DFT results

Cu (Fm3̄m, #225), F adatom on the (111) surface, surface: unreconstructed (557), step type: A, terrace width: 12.4 Å, step length per F: 7.6 Å, site: fcc hollow at step, coordination: 1 Cu (edge) + 2 Cu (terrace) by GGA-PBEsol → height h above the ideal (unrelaxed) step edge 1.38 Å, lateral distance from the unrelaxed step edge (positive towards the lower terrace) -1.38 Å, d_min(F-Cu) 2.03 Å